Relaxed structures from a DFT study of the gas-phase oxygen transfer MoCp(CO)(NO) + N2O → MoOCp(CO)(NO) + N2

They can include metastable forms and fragments. Learned potentials proposed many of the starting structures.

A free molecule (6 C, 5 H, 1 Mo, 1 N and 3 O atoms, singlet), relaxed in ωB97X-D3(BJ):
16
pbc="F F F"
Mo 0.649 -0.654 0.329
C -1.049 1.068 0.243
H -1.128 1.767 1.075
C -1.641 -0.23 0.187
H -2.322 -0.654 0.924
C -1.291 -0.812 -1.079
H -1.585 -1.803 -1.424
C -0.424 0.07 -1.744
H 0.055 -0.1 -2.707
C -0.259 1.231 -0.912
H 0.344 2.106 -1.159
C 2.416 0.407 0.456
O 3.387 0.98 0.573
N 0.784 -0.641 2.124
O 0.835 -0.546 3.3
O 1.227 -2.188 -0.187

A free molecule (6 C, 5 H, 1 Mo, 1 N and 3 O atoms, triplet), relaxed in ωB97X-D3(BJ):
16
pbc="F F F"
Mo -0.083 -0.989 -0.026
C 0.63 0.752 1.463
H 0.703 0.593 2.539
C -0.516 1.259 0.76
H -1.475 1.51 1.213
C -0.205 1.337 -0.607
H -0.865 1.676 -1.405
C 1.138 0.846 -0.776
H 1.687 0.798 -1.716
C 1.658 0.548 0.514
H 2.644 0.134 0.722
C -0.678 -1.555 -1.868
O -1.083 -1.688 -2.933
N -1.755 -1.466 0.699
O -2.831 -1.477 1.153
O 1.032 -2.277 0.268

The reactants' complex (6 C, 5 H, 1 Mo, 3 N and 3 O atoms, singlet), relaxed in ωB97X-D3(BJ):
18
pbc="F F F"
Mo 0.309 -0.06 0.516
C -0.395 1.171 -1.372
H 0.29 1.728 -2.009
C -1.037 1.662 -0.185
H -0.949 2.669 0.223
C -1.876 0.623 0.312
H -2.512 0.685 1.195
C -1.757 -0.508 -0.554
H -2.291 -1.453 -0.459
C -0.84 -0.159 -1.583
H -0.52 -0.814 -2.394
C 1.747 1.187 1.033
O 2.51 1.988 1.349
N 0.179 -0.658 2.184
O -0.006 -1.002 3.289
N 1.678 -1.537 -0.149
N 2.369 -2.337 -0.507
O 3.101 -3.184 -0.888

The reactants' complex (6 C, 5 H, 1 Mo, 3 N and 3 O atoms, singlet), relaxed in ωB97X-D3(BJ):
18
pbc="F F F"
Mo 0.241 -0.288 0.288
C -1.125 0.35 -1.573
H -1.108 -0.193 -2.52
C -1.974 0.058 -0.473
H -2.751 -0.704 -0.442
C -1.636 0.971 0.576
H -2.111 1.018 1.556
C -0.59 1.824 0.118
H -0.16 2.665 0.659
C -0.277 1.435 -1.232
H 0.461 1.905 -1.881
C 2.005 0.413 0.773
O 2.976 0.941 1.107
N 0.094 -1.125 1.843
O -0.104 -1.583 2.909
N 2.968 -3.053 -0.176
N 2.045 -2.567 -0.551
O 1.046 -2.068 -0.983
